Calculated properties

crystal  symmetry  case  method  E_vac − E_VBM [eV]
monoclinic LaP7  P21/c, No. 14  (011) facet, top layer a half layer of P, then 2 P and LaP2, from the bulk band edges  HSE06  5.7
orthorhombic Ca(N3)2  Fddd, No. 70  (011) facet, top layer N, then N, N and Ca, from the bulk band edges  HSE06  7.3
tetragonal CdBeS2  I-42d, No. 122  (001) facet, top layer Cd (out of CdBe), then 2 S, from the bulk band edges  HSE06  6.0
orthorhombic GeB3  Imma, No. 74  (110) facet, top layer B, then 2 B, from the bulk band edges  HSE06  5.2
monoclinic ZnInVF6  C2, No. 5  (10-1) facet, top layer F, then ZnInVF4, from the bulk band edges  r2SCAN+U  6.2
monoclinic As2O3  P21, No. 4  (30-1) facet, top layer O, then O and AsO, from the bulk band edges  r2SCAN+rVV10  6.2
La3CuSiS7  P63  (10-10) surface, ending in S over S and La, from the bulk band edges  HSE06  6.1
MgP2O6  C2/c  (010) surface, ending in 2 O over Mg, from the bulk band edges  r²SCAN  10.0
ZnAl2SeS3  P1  (1-10) surface, ending in half a plane of AlSeS over ZnAlS2, from the bulk band edges  HSE06  7.6
beta-NaN3  -  (10-14) facet, top layer N, then NaN, from the bulk band edges  HSE06  6.4
BiCuPtS3  P212121  (100) surface, ending in Bi over Cu, 3 S, Bi, 2 Pt, Cu and 3 S, from the bulk band edges  r²SCAN  3.4
monoclinic Cu2CdSiTeSe3  Cm, No. 8  (110) facet, top layer a half layer of Cd, then Te, from the bulk band edges  r²SCAN  4.7
orthorhombic Li3RhH6  Pnma, No. 62  (001) facet, top layer H, then a half layer of Li and 2 H, from the bulk band edges  HSE06  6.0
SnP4O11  Cmce  (010) surface, ending in Sn over 2 O, from the bulk band edges  HSE06  7.6
trigonal Cs3As5O9  P31m, No. 157  (11-20) facet, top layer 2 Cs, then 2 O, from the bulk band edges  HSE06  4.8
tetragonal ordered Mg0.5Cd0.5SnP2  I-4, No. 82  (001) facet, top layer a half layer of CdSn, then 2 P, from the bulk band edges  r2SCAN+rVV10  4.7
CaYCuSe2S  Cmcm  (011) surface, ending in Cu over Se, from the bulk band edges  HSE06  6.1
paraelectric hexagonal YMnO3  -  (10-10) facet, top layer MnO2, then Y2O2, from the bulk band edges  HSE06  5.8
cubic TiFeRhAl  F-43m, No. 216  (100) facet, top layer a half layer of FeRh, then TiAl, from the bulk band edges  HSE06  3.8
tetragonal Ba3In2O5F2  I4/mmm, No. 139  (100) facet, top layer Ba3In2O5F2, then Ba3In2O5F2, from the bulk band edges  r²SCAN  3.9
monoclinic NbS2Cl2  C2/m, No. 12  (110) facet, top layer Cl, then S, from the bulk band edges  HSE06  6.7
monoclinic ordered Sr0.75Ca0.25SnO3  Pm, No. 6  (010) facet, top layer SrCaO2, then O, from the bulk band edges  HSE06  5.5
rhombohedral BiSb3Te6  R3m, No. 160  (0001) facet, top layer Te, then Sb, Te, Sb, Te, Te and Sb, from the bulk band edges  r2SCAN+rVV10  4.7
Sr6Mg7H26  C2/m  (51-2) surface, ending in half a plane of H over H, H, half a plane of H and 2 H, from the bulk band edges  HSE06  5.6